According to G0W0@ωB97X-D3(BJ)//ωB97X-D3(BJ), gaseous C6H5Cl (name: chlorobenzene) (remark: not checked against measurements) has a binding energy of the occupied level numbered 12 from the HOMO, degenerate sets counted once of 20.2 eV, a binding energy of the occupied level numbered 13 from the HOMO, degenerate sets counted once of 23.2 eV, a binding energy of the occupied level numbered 14 from the HOMO, degenerate sets counted once of 24.0 eV, a binding energy of the occupied level numbered 15 from the HOMO, degenerate sets counted once of 25.8 eV and a binding energy of the occupied level numbered 16 from the HOMO, degenerate sets counted once of 27.5 eV.
According to r²SCAN+rVV10, the band of the symmetric Mo-O stretch of O bonded to Mo (one mode per cell) at the reacting site after the step N-H* + MoO2Cl2 → N-MoO2Cl* + HCl on TiN(111) with a full layer of NH in place of the next N layer (computational cell 0.9 nm² in area) (remark: such values missed their lab check in r2SCAN+rVV10; an idealized termination; the product may have lower forms) has a ν̃_harm of 960 cm^-1 and a harmonic frequency of the deuterated isotopologue (D replacing H) of 959 cm^-1.